Calculated properties

W3Ta3Al2 in Pmm2 was studied in GGA-PBEsol, where its isotropic aggregate V<sub>S</sub> equals 2.482 km s⁻¹ and its Θ<sub>D</sub> (elastic) equals 328.1 K.

The (001) face of CoPt<sub>2</sub> in Cmcm, no. 63 (7.6 Å thick layer) was studied in DFT-LDA (remark: doubtful: it includes the strain energy of another functional's geometry), where its surface energy equals 2.93 J/m^2.

Within r²SCAN, AlLa<sub>12</sub>Lu<sub>2</sub>O<sub>4</sub>Y in Pmm2, no. 25 is found to have a mean atomic volume of 27.2 Å³ per atom.

A Zn-on-Al substitution (site 1 of 4) in Al<sub>7</sub>PSb<sub>6</sub> in I-4m2, no. 119 (1 out of 14) was studied in GGA-PBEsol (remark: doubtful), where its total spin moment per cell equals 0.229 Bohr magnetons and its highest spin moment of any atom equals 0.029 Bohr magnetons.

CuMn<sub>2</sub>Sn<sub>2</sub> in P2/c, no. 13 was studied in DFT-LDA, where its average DOS within approximately ±0.4 eV of the Fermi level equals 0.662 states/eV per atom, its spin polarisation near the Fermi level equals -25.23 % and its highest spin moment of any atom equals 3.275 Bohr magnetons.

A magnesium atom occupying an indium lattice site (MgIn) in Cu2InMnSe4 in I-42m, tetragonal (1/4 substitution) was studied in GGA-PBEsol, where its energy of substitution equals -0.81 eV.

Cs<sub>3</sub>K<sub>2</sub>RbSb<sub>2</sub> in P3m1, no. 156 was studied in r²SCAN, where its K<sub>0</sub> equals 11 GPa.

Within SevenNet-0 (machine-learned potential), S substituting for C in V4ZnGeC2 in P-6m2 (1 in 8) is found to have an energy of substitution of 0.42 eV.

Within r²SCAN, a neutral N vacancy in BaNPd in P4<sub>2</sub>/mmc, no. 131 (24-atom host supercell, chemical potentials taken from the elemental phases) is found to have a formation energy of 1.67 eV.

A Rh-on-Zn substitution in chalcopyrite zinc tin arsenide (1 out of 8) was studied in PET-OMat-S (machine-learned potential), where its energy of substitution equals 0.91 eV.

The (100) surface of VGeSb in P4/nmm (9.0 Å film) was studied in GGA-PBEsol, where its surface energy equals 1.47 J/m^2.

Sc2S3 in P-3m1 was studied in DFT-LDA, where its directionally averaged hole effective mass (harmonic mean) equals 0.837 m_0.

Hg substituting for Ga (site 2 of 6) in a sheet of Ga6Te5Se (1 in 18) was studied in HSE (remark: doubtful), where its VBM depth below vacuum equals 5.46 eV.

NbS<sub>5</sub>Se<sub>5</sub>W<sub>4</sub> in Cm, no. 8 was studied in r2SCAN+D3(BJ), where its mean atomic volume equals 19.4 Å³ per atom.

The (010) face of Pb<sub>5</sub>SSe<sub>3</sub>Te in Cm, no. 8 (8.7 Å thick layer) was studied in DFT-LDA, where its VBM depth below vacuum equals 4.93 eV.

Within r²SCAN, Au<sub>2</sub>Mg<sub>3</sub>Ni in P4/mmm, no. 123 is found to have an average DOS within approximately ±0.4 eV of the Fermi level of 0.362 states/eV per atom.

Within GGA-PBEsol, Cl<sub>2</sub>HgSb<sub>2</sub>Se<sub>2</sub> in C2/m, no. 12 is found to have a K<sub>0</sub> of 20 GPa.

Y5ErO9 in P31m, trigonal (intermediate pair) was studied in GGA-PBEsol (remark: doubtful), where its pair association energy (negative favors association) equals 0.100 eV.

C<sub>8</sub>Hf<sub>2</sub>Nb<sub>5</sub>Sc in Cmmm, no. 65 (dopants on mutually distant sites) was studied in HSE03, where its average DOS within approximately ±0.4 eV of the Fermi level equals 0.251 states/eV per atom.

Within GGA-PBEsol, a Cd-on-Al substitution (6-fold site) in Al<sub>7</sub>Ba<sub>3</sub>Mg<sub>2</sub> in R-3m, no. 166 (1 out of 28) is found to have an average DOS within approximately ±0.4 eV of the Fermi level of 0.472 states/eV per atom.

AgCdIn<sub>2</sub>NaS<sub>6</sub>Zn in Pm, no. 6 was studied in PET-MAD-S 1.6 (machine-learned potential), where its polycrystalline shear modulus in the Voigt-Reuss-Hill approximation equals 13.90 GPa, its E<sub>Hill</sub> equals 38.24 GPa, its maximum zone-centre phonon frequency ω<sub>max</sub> of the modelled cell equals 360.5 1/cm, its excess enthalpy over a mechanical mixture of Pm NaAgCd<sub>2</sub>In<sub>2</sub>S<sub>6</sub> and Pm NaAgZn<sub>2</sub>In<sub>2</sub>S<sub>6</sub> equals 1.611 meV per atom, its ν (Hill average) equals 0.376 and its longitudinal sound velocity v<sub>l</sub> (polycrystalline) equals 4.110 km s⁻¹.

A slab model of the (100) surface of GaPd<sub>2</sub>Y (roughly 7 Å in thickness, outermost Ga sites occupied by Si) was studied in BEEF-vdW, where its calculated E<sub>gap</sub> equals 0.00 eV.

A neutral O vacancy (3-fold site) in BaCu<sub>2</sub>O<sub>3</sub> in Cmmm, no. 65 (36-atom host supercell, chemical potentials taken from the elemental phases) was studied in HSE (remark: doubtful: it includes the strain energy of another functional's geometry), where its formation energy equals 0.59 eV.

Within r²SCAN, a Cr-on-Al substitution (site 2 of 3) in aluminum tetraoxycarbide in Cmc2<sub>1</sub>, no. 36 (1 out of 24) is found to have a total spin moment per cell of 3 Bohr magnetons and a highest spin moment of any atom of 2.473 Bohr magnetons.